{"compound": "Cu₃AsS₄", "space_group": "#215", "system": "uniaxial strain ∥ [110]: -2%", "method": "OFR2", "calculated band gap [eV]": 0.00, "experimental value": "unstrained Cu3AsS4 (enargite, Pmn21): band gap 1.28 eV"}
{"compound": "ZnCuRhSc", "space_group": "#216", "method": "LDA (VWN)", "density of states N(E) averaged over approximately EF ± 0.2 eV [states/eV per atom]": 0.591, "Fermi-surface average of vF [10⁵ m/s]": 4.951}
{"compound": "Zn₂Mg₂SSe₃", "space_group": "#156", "method": "HSE06", "formation energy per atom [eV/atom]": -1.14}
{"compound": "Pd₂SiGeS₆", "space_group": "#8", "method": "HSE06", "remark": "doubtful: it includes the strain energy of another functional's geometry", "energy of mixing ΔE_mix (reference states: PdGeS₃ and PdSiS₃, both in space group C2/m) [meV atom⁻¹]": 0.786}